DFT results

B3LYP-D4/C-PCM run on second transition state in the aqueous cleavage of the Si-Si bond of SiF-Si across the dimer of a nine-atom cage cut from Si(100) and capped with H (a cluster model of silicon) by OH⁻, 3 further explicit waters, etchant at 1 mol/L, associative path; at this point: Si-Si breaks finished: Si-Si distance (bond to the leaving group) = 3.190 Å, magnitude of the imaginary frequency = 49 cm-1
r²SCAN run on amorphous 1:3:6 indium-gallium-zinc oxide, Zn atom (bonded to 3 O and 1 H; to 4 O without the defect; 1.95 Å from the defect) at an O vacancy holding one H (charge -1; as H on metal; the missing O was bonded to 1 Ga and 3 Zn; nearest metals Ga at 1.8 Å, Zn at 1.9 Å, Zn at 2.2 Å, Zn at 2.6 Å and Zn at 3.3 Å) (remark: not checked against measurements; a learned potential made the glass; metals trap two of the electrons, and in HSE06 such forms are almost never as stable as charge +1; without the cell's charged background, about 0.2 eV higher per unit of positive charge; with the core hole its sign may differ) finished: initial-state Zn 1s binding-energy shift (relative to its element's mean in the defect-free film) = 0.66 eV, initial-state Zn 1s binding-energy shift (relative to the same atom without the defect) = 0.77 eV
transition-state theory on r2SCAN+rVV10 run on clean molybdenum (110) surface, reaction MoO2Br2 → MoO2Br* + Br* at a full inhibitor layer of acetic acid (bound by AcOH → C2H3O* + O* + ½ H2; 3.9 per nm²), 1.54 nm² surface unit cell, gas-phase pressure of 10 Pa (remark: not checked against measurements; an unconfirmed saddle; with estimated vibrations) finished: Arrhenius activation energy of the reaction from the adsorbed state (400 °C) = 0.14 eV, log10 of the prefactor of the reaction from the adsorbed state in s⁻¹ (400 °C) = 13.2, log10 of the rate constant of the reaction from the adsorbed state in s⁻¹ (400 °C) = 12.2, log10 of the reverse rate constant in s⁻¹ (400 °C) = 11.4, log10 of the forward rate per site in s⁻¹, ignoring the reverse reaction (400 °C) = 4.1
ωB97M-V/SMD//B3LYP-D4 run on scission of the Si-N bond of Si(NH₂)₃-NHSiF₃ (a Si3N4 model cluster) by HF₂⁻ in aqueous solution, plus 3 explicit H2O, etchant conc. 1 M, proceeding associatively (remark: this method missed its lab check; in ωB97M-V/SMD it lies below a neighboring minimum, so is no barrier from that side) finished: Gibbs energy of the third transition state relative to the separated reactants (Si-N breaks and H transfer, 25 °C) = 41.2 kJ/mol
HSE06 on r2SCAN geometries run on amorphous In-Ga-Zn oxide (In:Ga:Zn = 5:1:3), O atom (bonded to 3 In and 1 Zn; 3.67 Å from the defect) at interstitial H (charge -1; as a hydroxyl; nearest metals Zn at 2.4 Å, In at 2.6 Å, Zn at 2.6 Å, In at 2.7 Å and Zn at 2.9 Å) (remark: such values missed their lab check; a learned potential made the glass; it may ionize in a larger cell; metals trap two of the electrons, and in HSE06 such forms are almost never as stable as charge +1; includes a lasting rearrangement of the glass) finished: quadrupole coupling C_Q of ¹⁷O = -2.63 MHz
r2SCAN ΔSCF on r2SCAN+rVV10 geometries run on clean m-HfO₂(001), O atom (in O2; bonded to O, and to 2 Hf of the surface; O-O 1.40 Å, O-surface Hf 2.19 to 2.30 Å) of reacted O3 (split into O2 (on Hf) and O (on Hf and O)), adsorbed at an areal density of 0.95/nm² (remark: not checked against measurements; the surface is metastable, as it has a lower form; other products may be lower) finished: initial-state part of the O 1s shift (relative to O bonded to O in gaseous O3) = -0.31 eV
harmonic transition-state theory on r2SCAN+rVV10//rev-vdW-DF2 run on the reaction Mo((CH3)3CN)2(N(CH3)2)2* → Mo((CH3)3CN)2(CH3NCH2)(N(CH3)2)* + H* on Mo/N-terminated β-Mo2N(001) (remark: the same calculation in rev-vdW-DF2 missed its lab check on barriers; the program warned about an electronic state) finished: log10 of the forward rate constant in s⁻¹ (200 °C) = 5.0, log10 of the forward rate constant in s⁻¹ (300 °C) = 6.4, log10 of the forward rate constant in s⁻¹ (400 °C) = 7.3, log10 of the backward rate constant in s⁻¹ (300 °C, per site at unit coverages) = 4.3, log10 of the reaction probability per collision from the gas (300 °C) = 0.0
transition-state theory on HSE06-D3(BJ)//r2SCAN+rVV10 run on amorphous SiO₂ with 4.1 OH per 100 Å² of surface, reaction OH* + ethanedithiol → C2H5S2* + H2O (ethanedithiol = 1,2-ethanedithiol), 1.45 nm² surface unit cell, gas-phase pressure of 10 Pa (remark: r2SCAN+rVV10 missed its lab check on sticking probabilities; one patch of a glass that a learned potential made; the slab has a lower form) finished: Arrhenius activation energy of the reaction from the adsorbed state (250 °C) = 1.67 eV, log10 of the rate constant of the reaction from the adsorbed state in s⁻¹ (250 °C) = -5.7, log10 of the reverse rate constant in s⁻¹ (250 °C) = 1.6, log10 of the reaction probability per collision (250 °C) = -13.5
B2GP-PLYP-D3(BJ)//ωB97X-D3(BJ) run on the gas-phase dissociative ionization e⁻ + NF2Br → NF2 + Br⁺ + 2 e⁻ (remark: not checked against measurements) finished: thermochemical threshold energy at 0 K = 12.55 eV
HISS run on IGZO [P2/m, no. 10], complex formed by a native O interstitial and interstitial H, cation-ordered cell, M = 1 μB at charge +2, M = 0 μB at charge +1, metastable structure in charge state +1 (remark: the pair isn't bound at some charges; one vibration describes it poorly; such values missed their lab check) finished: Huang Rhys factor (charge +2, from the geometry of charge +1) = 34, effective phonon energy (charge +2, along the +2/+1 configuration coordinate) = 41 meV, Huang Rhys factor (charge +1, from the geometry of charge +2) = 39, effective phonon energy (charge +1, along the +2/+1 configuration coordinate) = 42 meV, emission width at 0 K (electron capture at charge +2) = 0.47 eV
r²SCAN run on β-gallium oxide, C substitutional on O, charge -2, on the O site with 4 Ga at 1.87 to 2.07 Å, atom: O with 4 Ga at 1.81 to 2.32 Å, 2.8 Å from the defect finished: Bader charge of O (ground state) = -1.32 e, change in the Bader charge of O (from the perfect crystal) = -0.01 e
r2SCAN-D4//PBE0-D3(BJ) run on gas-phase reaction SiH2Me2 → SiHMe + CH4 (remark: the same calculation in ωB97M-V missed its lab check) finished: activation enthalpy at 298 K (one step) = 292.1 kJ/mol
transition-state theory on HSE06//r2SCAN+rVV10 with r2SCAN+rVV10's prefactor run on single oxygen adatom on a bare GaN(101̄0) surface (remark: the same calculation in r2SCAN+rVV10 missed its lab check on barriers) finished: rate per path of hopping in the second easiest direction (25 °C) = 1.9e-08 s⁻¹, rate per path of hopping in the second easiest direction (100 °C) = 0.00031 s⁻¹, rate per path of hopping in the second easiest direction (250 °C) = 20 s⁻¹, rate per path of hopping in the second easiest direction (400 °C) = 9600 s⁻¹
harmonic transition-state theory on r2SCAN+rVV10//rev-vdW-DF2 run on CH₃CCHC* dissociation to CH₂CCHC* + H* at the (111) surface of nickel (remark: the same calculation in rev-vdW-DF2 missed its lab check on barriers) finished: log10 of the forward rate constant in s⁻¹ (200 °C) = 9.3, log10 of the forward rate constant in s⁻¹ (300 °C) = 9.8, log10 of the forward rate constant in s⁻¹ (400 °C) = 10.2, log10 of the backward rate constant in s⁻¹ (300 °C, per site at unit coverages) = 8.7
binary-encounter-Bethe (BEB) theory on Hartree-Fock orbitals with an ωB97M-V threshold run on gaseous SnMe3(CF3), name: trimethyl(trifluoromethyl)tin (remark: not checked against measurements) finished: electron-impact ionization rate coefficient (Maxwellian electrons, kT = 2 eV) = 2.7e-16 m³/s, electron-impact ionization rate coefficient (Maxwellian electrons, kT = 3 eV) = 2.4e-15 m³/s, electron-impact ionization rate coefficient (Maxwellian electrons, kT = 5 eV) = 1.7e-14 m³/s, electron-impact ionization rate coefficient (Maxwellian electrons, kT = 10 eV) = 9.7e-14 m³/s
r2SCAN ΔSCF on r2SCAN+rVV10 geometries run on clean GaAs(110) surface, S atom (bonded to H and C, and to Ga of the surface) of intact adsorbed EtSH, adsorbed at an areal density of 0.74/nm² (remark: its lab check passed, but had no case like this) finished: core-level S 2p3/2 binding energy (from the vacuum level of the adsorbate-free surface, calibrated to one measured line) = 168.55 eV